Computed values

[PBEsol] (0 1 0)-oriented CoNiGeSi surface (Pmc21), slab thickness = 17.8 Å: electron work function = 4.38 eV
[r²SCAN+rVV10] (0 0 1)-oriented Ti2NbN3 surface (I4/mmm), slab thickness = 6.4 Å: electron work function = 3.04 eV
[PBE] (0 0 1)-oriented FeMoSi2 surface (P21), slab thickness = 4.7 Å: electron work function = 3.93 eV
[r²SCAN+D4] Ag3Sb (Pmmn), (100) surface, 9.8 Å film (remark: doubtful: it includes the strain energy of another functional's geometry): surface energy σ = 0.76 J m-2
[PBEsol] BeOs2Si, (110)-oriented slab, ≈8-Å-thick layer with the outermost Be substituted by V, indices in the ordered crystal's lattice basis: mean distance to the closest neighbouring atom = 2.458 angstrom, geometric thickness (center to center of the outermost atoms) = 6.433 angstrom, substituent–host nearest-neighbor distance in the film = 2.524 angstrom
[PBEsol] ZrO2 (zirconium dioxide) (P42/nmc), (1 0 0) slab, slab thickness = 8.9 Å: ionisation energy = 5.14 eV
[PET-OMAD-S (machine-learned potential)] Hf3TiCN3 (R3m): shear modulus (VRH average) = 160.8 GPa, VRH-averaged elastic modulus E = 395.8 GPa, elastic stiffness constant C11 = 447.5 GPa, elastic stiffness constant C12 = 122.9 GPa, elastic stiffness constant C13 = 162.2 GPa, elastic stiffness constant C33 = 412.6 GPa
[PBE] (0 1 0)-oriented BaSeS surface (Cc), slab thickness = 4.9 Å: mean distance to the closest neighbouring atom = 2.523 angstrom, geometric slab thickness excluding atomic radii = 3.711 angstrom, shortest nearest-neighbor distance = 2.265 angstrom
[PW91] Cd2HgS2Te (P3m1), (11-20) surface, 6.4 Å film (remark: doubtful: it includes the strain energy of another functional's geometry): surface energy σ = 0.22 J m-2
[SevenNet-0 (machine-learned potential)] Sr2TaTiO6 (Fm-3m): V/N = 12.9 Å³ per atom
[PBE+D3(BJ)] Mo2ReS5Se (Cm): V/N = 17.5 Å³ per atom
[PBE] Hf2ZrSnSe8 (P1) (remark: doubtful: the cell and its end members may not have kept one structure): E_mix (ref. HfZrSe4 and HfSnSe4, both Pc) = 9.685 meV atom⁻¹
[SCAN] V2Cl3Br3, sheet: largest local spin magnetic moment μ_spin = 1.975 Bohr magnetons
[PBEsol] (0 1 0)-oriented TiNbMo2 surface (Imm2), slab thickness = 6.7 Å: electron work function = 4.24 eV
[PBEsol] Al3BP4 (P-43m): calculated density = 2.487 g/cm3, mean distance to the closest neighbouring atom = 2.161 angstrom, a-axis lattice constant = 5.241 angstrom, mean separation ⟨d⟩ between boron and its 4 closest neighbors = 2.046 angstrom, mean separation ⟨d⟩ between aluminum and its 4 closest neighbors = 2.354 angstrom
[PBEsol+D3(BJ)] Zn2PBr (P3m1), 2D form, number of layers: 1: cleavage energy = 0.50 J m-2